| Formula | Space group | Theory | Result |
|---|---|---|---|
| Ta2Ru3Sn2 | R3m, #160 | r2SCAN | shear modulus μ 101 GPa; E 262 GPa; transverse contraction ratio 0.30; density 12.3 g cm⁻³; bulk modulus B 215 GPa; Ranganathan–Ostoja-Starzewski anisotropy index 0.01 |
| La7Co2Ag2 | Imm2, #44 | r2SCAN | number of electrons in occupied 4d states per Ag atom 9.7; DOS-weighted average of E − EF over occupied Ag 4d states -5.13 eV |
| Ca2Sc3Sb4 | P21/c, #14 | r2SCAN+rVV10 | shear modulus μ 38.0 GPa; E 94.5 GPa; transverse contraction ratio 0.24; density 5.04 g cm⁻³; bulk modulus B 60.6 GPa; Ranganathan–Ostoja-Starzewski anisotropy index 0.18 |
| Mo4ZnGaC2 | P-6m2, #187 | r2SCAN | mean ε2 over 800–2500 nm (interband only, no Drude term) 29 |
| CaCu2O4 | I41/amd | r2SCAN | electron DOS effective mass 4.9 mₑ; 300 K effective density of conduction-band states NC 2.7e+20 cm^-3; energy separation between the two lowest conduction bands 0.00 eV; effective mass of a hole (m*h) 3.2 mₑ; hole DOS effective mass 2.9 mₑ; Nv at 300 K 1.3e+20 cm^-3 |
| Y2Ru5AlSi2 | P4/mbm | r2SCAN | electronic density of states at the Fermi level N(EF) 0.57 per eV per atom |
| Rb2Be(SO4)2·2H2O | P21/c | r2SCAN | H–O nearest-neighbor distance 0.98 Å; S–O nearest-neighbor distance 1.46 Å; Be–O nearest-neighbor distance 1.59 Å; Rb–O nearest-neighbor distance 2.76 Å |
| Pt2AgSn | P4/mmm | r2SCAN | real part ε1 of the complex permittivity for 633 nm light -0.64; imaginary part of the relative permittivity at 633 nm 20 |
| Mg2ScTi3S8 | R-3m, #166 | r2SCAN | mean atomic volume 20 Å^3/atom |
| Ba2Pt4AuSn3 | P-4m2 | r2SCAN | number of electrons in occupied 5p states per Ba atom 6.0; DOS-weighted average of E − EF over occupied Ba 5p states -13.38 eV; number of electrons in occupied 5d states per Pt atom 9.2; DOS-weighted average of E − EF over occupied Pt 5d states -3.06 eV; number of electrons in occupied 5d states per Au atom 9.7; DOS-weighted average of E − EF over occupied Au 5d states -4.11 eV |
| cesium hexatantalate (Cs8Ta6O19) | I4/m, #87 | r2SCAN | formation enthalpy -2.8 eV atom⁻¹ |
| La5Zn2Sn | I4/mcm, #140 | r2SCAN | number of electrons in occupied 5d states per La atom 2.4; DOS-weighted average of E − EF over occupied La 5d states -1.24 eV; number of electrons in occupied 4f states per La atom 0.1; DOS-weighted average of E − EF over occupied La 4f states -0.79 eV; number of electrons in occupied 3d states per Zn atom 9.9; DOS-weighted average of E − EF over occupied Zn 3d states -7.10 eV |
| Cs3CeU2S6 | C2/m | r2SCAN+rVV10 | electron DOS effective mass 1.1 mₑ; 300 K effective density of conduction-band states NC 2.9e+19 cm^-3; ΔE to next CB (same spin) 0.27 eV; effective mass of a hole (m*h) 4.7 mₑ; hole DOS effective mass 9.6 mₑ; Nv at 300 K 7.5e+20 cm^-3 |
| Hf6MnAl2 | P-62m, #189 | r2SCAN | DOS at EF with SOC 0.89 per eV per atom; E_coh with spin-orbit coupling 5.40 eV atom⁻¹ |
| K2Ba3Cu2Sb2S10 | C2/m, #12 | r2SCAN+rVV10 | bulk/shear modulus ratio 2.20; longitudinal elastic wave velocity (vl) 3.69 km/s; shear-wave speed cs 1.96 km/s; mean sound velocity vm 2.19 km/s; θD 223 K; glass limit of κ_lat 0.49 W/(m K) |
| PbVI4 | C2/m, #12 | r2SCAN+U+rVV10 | TC 7.3 K; magnetic transition temperature (MFA) 32 K; paramagnetic Curie temperature θp 32 K; magnon bandwidth W 11 meV |